First-principles data

When the NbN/AlN/GaN structure under +0% strain with a 13-monolayer AlN barrier and In in channel plane 2 is calculated with PBEsol (remark: planes in order from the GaN), the sheet carrier density is 37.5 10¹²/cm², the averaged barrier height φ_avg is 1.57 eV, the buckling height of the least buckled nitride plane is 0.55 Å, the 2DEG depth z_2DEG is 3.49 Å and the subband level spacing ΔE_sub is 0.877 eV.